Task: estimate the DFT-r2SCAN result for Mn2GaAl [P4/mmm].
Answer: maximum on-site magnetic moment 3.30 μB, μ_0M 0.00 T, spin polarization ratio at the Fermi energy (absolute value) 0.00 % and E(lowest non-FM order) − E(FM) -51 meV per magnetic atom

Q: What does DFT-r2SCAN give for W2MoN5 [P63/mmc] (remark: the magnetic order is undecided)?
A: The maximum on-site magnetic moment is 0.43 μB, the μ_0M is 0.00 T and the spin polarization ratio at the Fermi energy (absolute value) is 0.00 %.

Q: What does DFT-r2SCAN give for LaCoHf2N4 [Cmcm] (remark: the magnetic order is undecided)?
A: The maximum on-site magnetic moment is 1.69 μB, the μ_0M is 0.23 T, the spin polarization ratio at the Fermi energy (absolute value) is 79 % and the E(lowest non-FM order) − E(FM) is 4 meV per magnetic atom.

Q: What does DFT-r2SCAN give for Ti3C [P63/mmc] (remark: the magnetic order is undecided)?
A: The maximum on-site magnetic moment is 0.35 μB and the E(lowest non-FM order) − E(FM) is -1 meV per magnetic atom.

Task: estimate the DFT-r2SCAN result for Fe8Ni12Al3B6 [Fm-3m].
Answer: maximum on-site magnetic moment 2.41 μB, μ_0M 0.84 T, spin polarization ratio at the Fermi energy (absolute value) 27 % and E(lowest non-FM order) − E(FM) 37 meV per magnetic atom

Task: estimate the r2SCAN+rVV10 result for BeNiHfS4 [Pnma].
Answer: maximum on-site magnetic moment 1.39 μB, μ_0M 0.00 T and E(lowest non-FM order) − E(FM) -59 meV per magnetic atom

Q: What does DFT-r2SCAN give for AuGaSiF6 [P3]?
A: The maximum on-site magnetic moment is 0.06 μB and the spin polarization ratio at the Fermi energy (absolute value) is 42 %.

Q: What does DFT-r2SCAN give for Sr2CoPd2Si [C2/m]?
A: The maximum on-site magnetic moment is 1.62 μB, the μ_0M is 0.00 T, the spin polarization ratio at the Fermi energy (absolute value) is 0.00 % and the E(lowest non-FM order) − E(FM) is -26 meV per magnetic atom.